DFT results

We ran r2SCAN on the W recoil in S$_{2}$W (2H phase, one run with a 15.7 eV PKA bonded to 6 S atoms, 150-atom cell at 0 K, r2SCAN+rVV10 lattice constants, PKA launched ~3° off [0001] and 48° from the vector to a bonded neighbour, aimed 0.2 Å wide of the S atom 4.7 Å in front) (remark: not checked against measurements) and found that its maximum potential energy along the trajectory relative to the perfect crystal is 13.69 eV.

When the Ga recoil in GaN [P6$_{3}$mc, no. 186] (wurtzite, knock-on atom bonded to 4 N, 192-atom cell, 0 K, recoil along [-0.7 1 -0.3 0.12] (50° from a bond direction), path passing 0.8 Å from the Ga atom 3.1 Å ahead, one 35.7 eV trajectory) is calculated with PBEsol on r2SCAN geometries (remark: not checked against measurements), the maximum potential energy along the trajectory relative to the perfect crystal is 25.64 eV.

We ran r2SCAN molecular dynamics on the O recoil in GaInO$_{4}$Zn (layered, Ga/Zn-ordered structure, axes b < a < c, bonded to 3 In and 1 Zn, 182-atom cell at 0 K, kicked along [0.54 -0.85 1], 38° from pointing at a bonded neighbour, on a line that passes 0.7 Å from the O atom 4.7 Å ahead, one trajectory after a recoil of 18.8 eV) (remark: may be off, as a trajectory didn't conserve energy well) and found that its potential energy relative to the perfect crystal at 2.99 fs is 1.55 eV, its potential energy relative to the perfect crystal at 3.74 fs is 2.45 eV, its potential energy relative to the perfect crystal at 6.04 fs is 6.15 eV, its potential energy relative to the perfect crystal at 8.54 fs is 8.74 eV, its potential energy relative to the perfect crystal at 12.49 fs is 7.31 eV and its potential energy relative to the perfect crystal at 18.91 fs is 7.89 eV.

When the Sb recoil in GaSb [F-43m, no. 216] (PKA coordinated by 4 Ga, 144-atom supercell, 0 K, recoil direction [-0.2 -1 -0.57], 29° from the direction to a bonded neighbor, impact parameter 1.3 Å with the Ga atom 2.3 Å ahead, single trajectory, PKA energy 14.3 eV) is calculated with r2SCAN molecular dynamics, the potential energy relative to the perfect crystal at 78.31 fs is 7.06 eV, the potential energy relative to the perfect crystal at 115.21 fs is 9.80 eV, the potential energy relative to the perfect crystal at 175.62 fs is 11.41 eV, the potential energy relative to the perfect crystal at 258.12 fs is 11.56 eV, the potential energy relative to the perfect crystal at 385.62 fs is 8.98 eV and the potential energy relative to the perfect crystal at 573.12 fs is 8.23 eV.

When the Al recoil in AlF$_{3}$ (α-AlF$_{3}$ structure, bonded to 6 F, 176-atom supercell at 0 K, recoil about 3° from [0001] and 52° from the nearest bond direction, passing 1.4 Å from the F atom 1.1 Å ahead, single trajectory at a 9.09 eV recoil) is calculated with r2SCAN molecular dynamics, the potential energy relative to the perfect crystal at 35.54 fs is 6.82 eV, the potential energy relative to the perfect crystal at 55.97 fs is 7.48 eV, the potential energy relative to the perfect crystal at 80.49 fs is 7.57 eV, the potential energy relative to the perfect crystal at 121.35 fs is 6.83 eV and the potential energy relative to the perfect crystal at 182.65 fs is 6.81 eV.

When the Sb recoil in AlSb [F-43m, no. 216] (PKA coordinated by 4 Al, 144-atom supercell, 0 K, recoil direction [0.17 -1 0.01], 48° from the direction to a bonded neighbor, impact parameter 1.8 Å with the Al atom 4.8 Å ahead, single trajectory, PKA energy 14.3 eV) is calculated with r2SCAN (remark: not checked against measurements), the maximum potential energy along the trajectory relative to the perfect crystal is 11.31 eV.

When a recoiling C atom in SiC [P63mc] (4H polytype, on one of the polytype's inequivalent sites, bonded to 4 Si, 192-atom cell at 0 K, kicked along [0.01 0.04 -0.05 1], 69° from pointing at a bonded neighbour, on a line that passes 0.1 Å from the Si atom 3.1 Å ahead, one trajectory after a recoil of 67.5 eV) is calculated with PBEsol on r2SCAN geometries (remark: not checked against measurements), the maximum potential energy along the trajectory relative to the perfect crystal is 47.70 eV.

We ran r2SCAN molecular dynamics on the In recoil in As$_{2}$GaIn (CuAu-type ordered zincblende, As_4 first-neighbour shell, 144 atoms, T = 0 K, direction about 3° from [111] and 2° to the closest bond, passing 0.1 Å from the As atom 2.6 Å ahead, one MD run with a 10.9 eV recoil) and found that its potential energy relative to the perfect crystal at 75.88 fs is 6.28 eV, its potential energy relative to the perfect crystal at 114.81 fs is 8.52 eV, its potential energy relative to the perfect crystal at 167.12 fs is 8.29 eV, its potential energy relative to the perfect crystal at 249.62 fs is 8.86 eV, its potential energy relative to the perfect crystal at 377.12 fs is 7.39 eV and its potential energy relative to the perfect crystal at 557.12 fs is 7.63 eV.

When the Te recoil in Sb$_{2}$Te$_{3}$ (tetradymite structure, recoil atom with 6 Sb bonds, 140-atom supercell at 0 K, r2SCAN+rVV10 equilibrium lattice, kicked along [0.61 -1 0.39 -0.08], 37° off the nearest bond, line of flight 1.6 Å from the Te atom 4.0 Å ahead, one trajectory, recoil energy 20.6 eV) is calculated with RPBE on r2SCAN geometries (remark: not checked against measurements), the maximum potential energy along the trajectory relative to the perfect crystal is 14.99 eV.

We ran HSE06 on r2SCAN geometries on the Al recoil in AlAs [F-43m, no. 216] (individual trajectory, 144-atom cell, T = 0 K, struck atom bound to 4 As atoms and given 24.8 eV of kinetic energy, directed about 3° from [100] and 53° from the direction of a bonding partner, As atom 4.3 Å forward along the recoil axis at a lateral offset of 1.8 Å) (remark: not checked against measurements) and found that its maximum potential energy along the trajectory relative to the perfect crystal is 17.57 eV.